Task: estimate the LDA result for Ir4Ni2Pd3 (#71) (remark: doubtful: it includes the strain energy of another functional's geometry).
Answer: ΔE_mix vs. I4/mmm Ir4Ni5 and I4/mmm Ir4Pd5 30.36 meV atom⁻¹